First-principles data

Nb (Im-3m), Rh on Nb's site by DFT (PBEsol) (remark: this method missed its lab check) → one third of the trace of the isotropic elastic dipole tensor, Tr(P)/3 (positive if the defect expands the lattice) -5.8 eV
Ni (nickel), Co_Ni-V_Ni complex, ground-state configuration along the migration path by DFT (PBEsol) (remark: a rival form or path lies close; the same calculation in RPBE missed its lab check) → one third of the trace of the isotropic elastic dipole tensor, Tr(P)/3 (positive if the defect expands the lattice) -5.4 eV
cubic tantalum carbide, He_i, ground-state configuration along the migration path by RPBE (remark: not checked against measurements) → one third of the trace of the isotropic elastic dipole tensor, Tr(P)/3 (positive if the defect expands the lattice) 12.0 eV
zinc-blende GaP (F-43m), Zr on Ga's site, in its lowest form at each charge by HSE06 hybrid DFT (remark: not checked against measurements) → triply degenerate eigenvalue of the elastic dipole tensor (q = +1, E_F = E_v, > 0 for dilatation of the crystal) 7.5 eV
rock-salt TiC (Fm-3m), Li on Ti's site by r2SCAN meta-GGA (remark: not checked against measurements) → one third of the trace of the isotropic elastic dipole tensor, Tr(P)/3 (positive if the defect expands the lattice) 1.4 eV
InP (indium phosphide), vanadium substitutional on In, most favourable atomic arrangement for each defect charge by DD-r2SCAN → elastic dipole P at charge 0, with P_ij = P δ_ij (positive for expansion of the host) -4.3 eV
zinc-blende AlAs (F-43m), Ti on Al's site, in its lowest form at each charge by DD-r2SCAN (remark: not checked against measurements) → triply degenerate eigenvalue of the elastic dipole tensor (q = +1, E_F = E_v, > 0 for dilatation of the crystal) 1.7 eV
bcc Fe (Im-3m), Y on Fe's site by RPBE (remark: this method missed its lab check) → one third of the trace of the isotropic elastic dipole tensor, Tr(P)/3 (positive if the defect expands the lattice) 17.0 eV
zinc-blende GaAs (F-43m), Nb on Ga's site, in its lowest form at each charge by HSE06 hybrid DFT → elastic dipole P at charge 0, with P_ij = P δ_ij (positive for expansion of the host) 3.7 eV
diamond-cubic Ge (Fd-3m), Mo on Ge's site, in its lowest form at each charge by r2SCAN meta-GGA → elastic dipole P at charge 0, with P_ij = P δ_ij (positive for expansion of the host) 2.2 eV